Within DFT-LDA, Ni (NM calculation) (remark: doubtful: it includes the strain energy of another functional's geometry) is found to have a total energy relative to the FM-initialised calculation of 37.13 meV per Ni atom.
Within DFT (PBE), La2NiSnO6 (P21/c) (no spin) is found to have a total energy relative to the FM-initialised calculation of 781.8 meV per Ni atom.
NaNiO2 (Cmcm) (spins alternating (110) planes) was studied in DFT-LDA (remark: doubtful: it includes the strain energy of another functional's geometry), where its total energy relative to the FM-initialised calculation equals 19.54 meV per Ni atom.
Within SCAN, F3HgNi (#221) (NM calculation) (remark: doubtful: it includes the strain energy of another functional's geometry) is found to have a total energy relative to the FM-initialised calculation of 1472 meV per Ni atom.